Simulation summary

According to r²SCAN, Ga on As's site near the interface of pseudomorphic Al0.25Ga0.75As on GaAs(001) (in the Al0.25Ga0.75As, 4.9 Å away from interface 1, site bonded to 1 aluminum and 3 gallium atoms) (remark: one site in one model; shallow levels aren't counted) has a stable charge with the Fermi level at the VBM of GaAs of 0.00 e and a stable charge with the Fermi level at the CBM of GaAs of -2 e.